When Na2AuH5 (space group #107) is calculated with PET-OMat-S (machine-learned potential) (remark: without LO-TO splitting), the top zone-centre optical mode is 2009 1/cm.
We ran r2SCAN on Ru4NiRh3P4 (space group #215) (remark: without LO-TO splitting) and found that its top zone-centre optical mode is 391 1/cm.